Calculated properties

With DFT (LDA), we obtain for CaTiO3 in the perovskite structure with 1 Na and 1 Nb substituting for Ca and Ti, respectively, per 8 f.u. (single SQS, relaxed to zero stress) (remark: not checked against measurements; the perovskite cell's tilts and polarity may come from its cation order) an energy relative to 0.875 perovskite CaTiO3 + 0.125 perovskite NaNbO3 of 22.8 meV per formula unit.